Computed values

Task: estimate the RPBE//r2SCAN+rVV10 result for the reaction Al* + F* + HNMe2(g) → Al(NMe2)* + HF(g) at a top Al atom (originally bonded to 5 F) on amorphous-phase AlF3 (1.39 nm² cell) (remark: not checked against measurements; one site of one small amorphous model).
Answer: reaction energy of the ligand's uptake 1.56 eV

Q: What does r2SCAN+rVV10 give for the reaction Ga* + TMEDA(g) → Ga(TMEDA)* (TMEDA = tetramethylethylenediamine) at a top Ga atom (originally bonded to 3 F and 2 O) on fluorinated β-Ga2O3(010), with 11.6 F per nm² (1.37 nm² cell) (remark: not checked against measurements; the surface is metastable, as it has a lower form)?
A: The reaction energy of the ligand's uptake is -2.86 eV.

Task: estimate the r2SCAN+rVV10 result for the reaction Y(CH3)* + F* + CH4(g) → Y(CH3)2* + HF(g) at a top Y atom (originally bonded to 3 O and 3 F) on fluorinated (111)-oriented slab of bixbyite Y2O3 with 3.1 × 10¹⁴ fluorine atoms per cm² (1.94 nm² cell) (remark: not checked against measurements; a state may be metastable).
Answer: reaction energy of the ligand's uptake 3.09 eV

Q: What does HSE06-D3(BJ)//r2SCAN+rVV10 give for the reaction Zr(tfac)* + Htfac(g) → Zr(tfac)2* + H* (on O) (tfac = trifluoroacetylacetonate) at a top Zr atom (originally bonded to 6 O) on ZrO2(-111) (monoclinic phase, bare surface) (1.33 nm² cell) (remark: not checked against measurements; a state may be metastable; crowded by its periodic images)?
A: The reaction energy of the ligand's uptake is -1.98 eV.

Task: estimate the ωB97M-V//r2SCAN+rVV10 result for the reaction Zr(CH3)3* + F* + Al(CH3)3(g) → Zr(CH3)4* + AlF(CH3)2(g) at a top Zr atom (originally bonded to 6 F) on β-ZrF4 (100) surface (1.54 nm² cell) (remark: not checked against measurements).
Answer: reaction energy of the ligand's uptake 1.02 eV

Q: What does RPBE//r2SCAN+rVV10 give for the reaction Al* + TMEDA(g) → Al(TMEDA)* (TMEDA = tetramethylethylenediamine) at a top Al atom (originally bonded to 3 O and 3 F) on fluorinated α-Al2O3 (0001) surface with an F coverage of 15.3 nm⁻² (1.37 nm² cell) (remark: not checked against measurements; a state may be metastable)?
A: The reaction energy of the ligand's uptake is 0.73 eV.

Task: estimate the RPBE//r2SCAN+rVV10 result for the reaction Zr* + F* + SiBr4(g) → ZrBr* + SiFBr3(g) at a top Zr atom (originally bonded to 6 F) on β-ZrF4 (-111) surface (1.80 nm² cell) (remark: not checked against measurements).
Answer: reaction energy of the ligand's uptake -0.08 eV

Task: estimate the RPBE//r2SCAN+rVV10 result for the reaction In(NMe2)* + F* + Ga(NMe2)3(g) → In(NMe2)2* + GaF(NMe2)2(g) at a top In atom (originally bonded to 6 F) on (01-12) InF3 (1.17 nm² cell) (remark: not checked against measurements).
Answer: reaction energy of the ligand's uptake 0.67 eV

Task: estimate the r2SCAN+rVV10 result for the reaction La(CH3COO)* + F* + CH3COOH(g) → La(CH3COO)2* + HF(g) at a top La atom (originally bonded to 9 F) on LaF3(0001) (1.33 nm² cell) (remark: not checked against measurements).
Answer: reaction energy of the ligand's uptake -0.21 eV

Q: What does RPBE//r2SCAN+rVV10 give for the reaction Hf* + F* + SiI4(g) → HfI* + SiFI3(g) at the added Hf atom (originally bonded to 6 F) on HfF4(100) with one added HfF4 unit (1.52 nm² cell) (remark: not checked against measurements)?
A: The reaction energy of the ligand's uptake is -0.02 eV.

Task: estimate the ωB97M-V//r2SCAN+rVV10 result for the reaction Si* + F* + CH3SH(g) → Si(SCH3)* + HF(g) at a top Si atom (originally bonded to 3 O and 1 F) on α-cristobalite SiO2(101) with 4.9 F per nm² (1.63 nm² cell) (remark: not checked against measurements).
Answer: reaction energy of the ligand's uptake 0.80 eV

Q: What does r2SCAN+rVV10 give for the reaction Hf* + Cl* + H(Me2amd)(g) → Hf(Me2amd)* + HCl(g) (Me2amd = N,N'-dimethylacetamidinate) at a top Hf atom (originally bonded to 4 O and 3 Cl) on Cl-terminated m-HfO2(-111) (9.2 Cl nm⁻²) (1.31 nm² cell) (remark: not checked against measurements; includes the strain of a crowded layer; may include a rearrangement of the surface)?
A: The reaction energy of the ligand's uptake is -0.78 eV.

Task: estimate the ωB97M-V//r2SCAN+rVV10 result for the reaction In(CF3COO)* + CF3COOH(g) → In(CF3COO)2* + H* (on O) at a top In atom (originally bonded to 5 O) on In2O3 (bixbyite), (111) surface, no adsorbates (1.78 nm² cell) (remark: not checked against measurements; a state may be metastable).
Answer: reaction energy of the ligand's uptake -1.10 eV

Q: What does HSE06-D3(BJ)//r2SCAN+rVV10 give for the reaction Ni(acac)* + F* + Hacac(g) → Ni(acac)2* + HF(g) at a top Ni atom (originally bonded to 5 F) on (110) NiF2 (1.20 nm² cell) (remark: not checked against measurements; crowded by its periodic images)?
A: The reaction energy of the ligand's uptake is 0.64 eV.

Task: estimate the RPBE//r2SCAN+rVV10 result for the reaction Cu* + en(g) → Cu(en)* (en = ethylenediamine) at a top Cu atom (originally bonded to 4 Cl) on (001) CuCl2 (1.67 nm² cell) (remark: not checked against measurements; a lower magnetic state may exist; its electronic state is in doubt).
Answer: reaction energy of the ligand's uptake -0.22 eV

Task: estimate the r2SCAN+rVV10 result for the reaction GaCl2* + F* + HCl(g) → GaCl3* + HF(g) at the added Ga atom (originally bonded to 6 F) on GaF3(01-12) with a single GaF3 unit added (2.01 nm² cell) (remark: not checked against measurements).
Answer: reaction energy of the ligand's uptake -0.01 eV

Q: What does HSE06-D3(BJ)//r2SCAN+rVV10 give for the reaction Hf* + F* + HCl(g) → HfCl* + HF(g) at a top Hf atom (originally bonded to 6 F) on amorphous-phase HfOF2 (1.39 nm² cell) (remark: not checked against measurements; one site of one small amorphous model)?
A: The reaction energy of the ligand's uptake is 0.17 eV.

Q: What does r2SCAN+rVV10 give for the reaction Mg* + CO(g) → Mg(CO)* at a top Mg atom (originally bonded to 5 Cl) on MgCl2(10-14) (1.56 nm² cell) (remark: not checked against measurements)?
A: The reaction energy of the ligand's uptake is -0.44 eV.

Q: What does ωB97M-V//r2SCAN+rVV10 give for the reaction AlH* + F* + SiH4(g) → AlH2* + SiH3F(g) at a top Al atom (originally bonded to 4 F and 2 O) on amorphous-phase AlOF (in a rebuilt form of the surface, 1.39 nm² cell) (remark: not checked against measurements; a state may be metastable; one site of one small amorphous model)?
A: The reaction energy of the ligand's uptake is 1.05 eV.

Task: estimate the rev-vdW-DF2//r2SCAN+rVV10 result for the reaction Sc* + CF3COOH(g) → Sc(CF3COO)* + H* (on O) at a top Sc atom (originally bonded to 5 O) on Sc2O3 (bixbyite), (111) surface, no adsorbates (1.67 nm² cell) (remark: not checked against measurements; a state may be metastable).
Answer: reaction energy of the ligand's uptake -2.30 eV

Task: estimate the HSE06-D3(BJ)//r2SCAN+rVV10 result for the reaction ZnCl2(py)* + pyridine(g) → ZnCl2(py)2* (py = pyridine) at a top Zn atom (originally bonded to 3 O) on bare wz-ZnO(10-10) (1.34 nm² cell) (remark: not checked against measurements; a state may be metastable).
Answer: reaction energy of the ligand's uptake -1.01 eV

Q: What does HSE06-D3(BJ)//r2SCAN+rVV10 give for the reaction Mg* + H(Me2amd)(g) → Mg(Me2amd)* + H* (on O) (Me2amd = N,N'-dimethylacetamidinate) at a top Mg atom (originally bonded to 5 O) on bare MgO(100) (1.41 nm² cell) (remark: not checked against measurements; a state may be metastable)?
A: The reaction energy of the ligand's uptake is -1.10 eV.

Task: estimate the RPBE//r2SCAN+rVV10 result for the reaction Sn(acac)2* + Hacac(g) → Sn(acac)3* + H* (on O) at a top Sn atom (originally bonded to 5 O) on pristine rutile SnO2(110) (1.29 nm² cell) (remark: not checked against measurements; a state may be metastable; crowded by its periodic images; sensitive to the slab's thickness).
Answer: reaction energy of the ligand's uptake 1.24 eV

Q: What does RPBE//r2SCAN+rVV10 give for the reaction Co* + Hacac(g) → Co(acac)* + 0.5 H2(g) at the added Co atom (originally bonded to 3 Co) on Co(0001) with an adatom (1.31 nm² cell) (remark: not checked against measurements; a state may be metastable)?
A: The reaction energy of the ligand's uptake is -0.54 eV.

Task: estimate the RPBE//r2SCAN+rVV10 result for the reaction TiCl* + F* + SiCl4(g) → TiCl2* + SiFCl3(g) at a top Ti atom (originally bonded to 4 O and 2 F) on fluorinated anatase TiO2(101) at an F density of 10.3 per nm² (1.16 nm² cell) (remark: not checked against measurements; a state may be metastable).
Answer: reaction energy of the ligand's uptake 0.11 eV

Task: estimate the RPBE//r2SCAN+rVV10 result for the reaction Ca* + F* + SiBr4(g) → CaBr* + SiFBr3(g) at a top Ca atom (originally bonded to 7 F) on (111) CaF2 (1.52 nm² cell) (remark: not checked against measurements).
Answer: reaction energy of the ligand's uptake -0.46 eV

Task: estimate the HSE06-D3(BJ)//r2SCAN+rVV10 result for the reaction Co* + Cl* + C2H6(g) → Co(C2H5)* + HCl(g) at a top Co atom (originally bonded to 5 Cl) on (10-14) CoCl2 (1.49 nm² cell) (remark: not checked against measurements; another spin state is close in energy; its electronic state is in doubt).
Answer: reaction energy of the ligand's uptake 3.27 eV